DFT results

BeAl2O4 (space group Pnma) by r2SCAN meta-GGA => magnetization M 0.00 Bohr magnetons per atom
InNi2Sb3 (space group C2221, #20) by r²SCAN+rVV10 => magnetization M 0.00 Bohr magnetons per atom
Ca2FO4V (space group C2/c, #15) by r2SCAN meta-GGA => magnetization M 0.00 Bohr magnetons per atom
Cr2Si2Th (space group I4/mmm, #139) by r2SCAN meta-GGA => magnetization M 0.00 Bohr magnetons per atom
CuNbSbSi (space group P2, #3) by r²SCAN+rVV10 => magnetization M 0.00 Bohr magnetons per atom
As2Sb4Te3 (space group P3m1, #156) by r²SCAN+rVV10 => magnetization M 0.00 Bohr magnetons per atom
FeLi2O12P4 (space group C2, #5) by HSE06 hybrid DFT => magnetization M 0.00 Bohr magnetons per atom
In2O5Sn2 (space group P-3m1, #164) by r²SCAN+rVV10 => magnetization M 0.00 Bohr magnetons per atom